DFT (PBEsol) run on ZrNbNiP (space group P21/m), (010) face, thickness t = 7.1 Å finished: work function φ = 3.88 eV
r²SCAN+SOC run on BaAgSn (space group P4/nmm), (100) face, thickness t = 12.2 Å finished: work function φ = 3.01 eV
hybrid DFT (HSE06) run on LaCuIrGe2 (space group I-4m2), (100) face, thickness t = 6.3 Å finished: work function φ = 3.59 eV
DFT (r2SCAN) run on HfRuSi (space group Pnma), (010) face, thickness t = 4.0 Å finished: work function φ = 4.39 eV
DFT (r2SCAN) run on Hf5Rh4Zn (space group P4/mmm), (101) face, thickness t = 12.9 Å finished: work function φ = 4.15 eV
hybrid DFT (HSE06) run on MgLa3Al, (001)-cut slab, ~11 Å thick ({110} of the parent tetragonal lattice), outermost La replaced by Lu finished: work function φ = 3.47 eV
DFT (PBEsol) run on LaPtAuSi2 (space group P4/nmm), (100) face, thickness t = 6.5 Å finished: work function φ = 4.11 eV
hybrid DFT (HSE06) run on W6Mo (space group I4/mmm), (100) face, thickness t = 4.7 Å (remark: doubtful: the cells may differ in a second way, such as a distortion that only some of them made, so their differences needn't come from the stated change) finished: work function φ = 4.02 eV
DFT (r2SCAN) run on VRh5 (space group Cmmm), (010) face, thickness t = 11.2 Å finished: work function φ = 4.66 eV
DFT (r2SCAN) run on Hf2Ta3 (space group C2/m), (001) face, thickness t = 11.6 Å finished: work function φ = 3.36 eV
DFT (PBEsol) run on CaCo2P2 (space group I4/mmm), (100) surface, 7.6 Å film finished: work function φ = 4.15 eV
hybrid DFT (HSE06) run on MgY3Pd2CuAl2 (space group Amm2), (110) face, thickness t = 5.7 Å finished: work function φ = 3.23 eV
optB88-vdW run on Pt8Ni (space group I4/mmm), (001) face, thickness t = 7.7 Å finished: work function φ = 5.56 eV
optB88-vdW run on Y2PdGe (space group P21/m), (010) face, thickness t = 12.8 Å finished: work function φ = 3.52 eV
r²SCAN+SOC run on Hf2IrSi2 (space group P4/mbm), (100) face, thickness t = 12.4 Å finished: work function φ = 3.93 eV
HISS run on perovskite lanthanum titanium trioxide (space group Pnma), (100) face, thickness t = 8.4 Å finished: work function φ = 2.97 eV
DFT (LDA) run on Ta2MoS5Se (space group Cm), two-dimensional (2D) nanosheet, number of layers: 1 (remark: doubtful) finished: work function φ = 6.06 eV
DFT (PBEsol) run on FeW3 (space group Fm-3m), (110) face, thickness t = 6.5 Å finished: work function φ = 4.92 eV
hybrid DFT (HSE06) run on MgAg3Zn3, (0001)-cut slab, roughly 9 angstroms thick, using the ordered phase's crystallographic axes, outermost silver atoms replaced by mercury finished: work function φ = 4.31 eV
SCAN+rVV10 run on CoPS (cobalt phosphosulfide) (space group Pmn21), (100) face, thickness t = 13.4 Å finished: work function φ = 5.11 eV
DFT (PBEsol) run on Y2RuNi (space group Fm-3m), (110) surface, 4.7 Å film finished: work function φ = 3.14 eV
HLE17 run on HfNb2N (space group P4/nmm), (101) face, thickness t = 9.3 Å finished: work function φ = 4.15 eV
SOGGA run on In4SbTe3 (space group I4/mmm), (100) face, thickness t = 6.1 Å finished: work function φ = 4.47 eV
hybrid DFT (HSE06) run on MgYRh (space group P-62m), (10-10) face, thickness t = 6.3 Å finished: work function φ = 3.19 eV